Simulation summary

Compound, Space group, Theory, one-dimensional r.m.s. amplitude of vibration of zirconium atoms at 298 K [angstrom], one-dimensional r.m.s. amplitude of vibration of nitrogen atoms at 298 K [angstrom]
Zr3N2, "Immm, orthorhombic", r2SCAN, 0.059, 0.065